First-principles data

crystal, case, functional, result
associated product pair Pt(acac)Cl + BCl2OC(CH3)(CHC(CH3)(O)) of the gas-phase ligand exchange between Pt(acac)2 and BCl3, singlet; acac: acetylacetonate, ωB97X-D3(BJ), Pt-O distance (bond that the reaction breaks) 3.29 Å; Pt-O Mayer bond order (bond that the reaction breaks) 0.00; B-Cl distance (bond that the reaction breaks) 4.02 Å; B-Cl Mayer bond order (bond that the reaction breaks) 0.00; Pt-Cl distance (bond that the reaction forms) 2.28 Å; Pt-Cl Mayer bond order (bond that the reaction forms) 0.82
transition state of the gas-phase silylation Pt(acac)2 + SiH2Cl2 → Pt(SiHCl2)(acac) + Hacac, "singlet path, step 2 of 2; Hacac: acetylacetone (enol), acac: acetylacetonate", ωB97X-D3(BJ), Pt-O distance (bond that the reaction breaks) 1.98 Å; Pt-O Mayer bond order (bond that the reaction breaks) 0.70; H-Si distance (bond that the reaction breaks) 2.05 Å; H-Si Mayer bond order (bond that the reaction breaks) 0.21; Pt-Si distance (bond that the reaction forms) 2.26 Å; Pt-Si Mayer bond order (bond that the reaction forms) 0.98